formula & symmetry & system & functional & remark & result \\
\hline
Sc2In3Ga3N8 & P3m1 & - & DFT-HSE06 & - & calculated maximum gap around the Fermi energy 1.618 eV; calculated energy gap between occupied and unoccupied states 1.618 eV \\
Rb$_{2}$AgAsS$_{4}$ & P-1 & Cl-for-S substitution (Cl$_{S}$) (site 3 of 4), 1 in 16 & DFT-r2SCAN & doubtful & calculated maximum gap around the Fermi energy 0.833 eV \\
Ge$_{7}$Si$_{9}$ & Cm & - & vdW-DF2 & - & calculated maximum gap around the Fermi energy 0.732 eV; calculated energy gap between occupied and unoccupied states 0.732 eV \\
SnSi7C8 & C2 & Ge substituting for C (site 1 of 4), 1 in 24 & DFT-HSE06 & doubtful: the cell isn't fully relaxed & calculated maximum gap around the Fermi energy 1.605 eV; calculated energy gap between occupied and unoccupied states 1.605 eV \\
ScOBr & - & neutral missing Br atom (v$_{Br}$) in a sheet, 24-atom cell & DFT-PBEsol & - & calculated maximum gap around the Fermi energy 2.808 eV; calculated energy gap between occupied and unoccupied states 0.184 eV \\
LaScB2O6 & R-3 & Hf substituting for Sc, 1 in 4 & DFT-HSE06 & doubtful: the moment doesn't fit the electron count, so bands are partly filled on this k-mesh & calculated maximum gap around the Fermi energy 6.276 eV; calculated energy gap between occupied and unoccupied states 0.000 eV; net spin magnetization integrated over the cell 0.501 μ_B; largest atomic spin magnetic moment 0.146 μ_B \\
YSO & Cmce & - & DFT-r2SCAN & - & calculated maximum gap around the Fermi energy 1.536 eV; calculated energy gap between occupied and unoccupied states 1.536 eV \\
Hf$_{8}$AgAu$_{7}$In$_{8}$ & Fmm2 & close pair & DFT-r2SCAN & - & calculated maximum gap around the Fermi energy 0.396 eV; calculated energy gap between occupied and unoccupied states 0.396 eV \\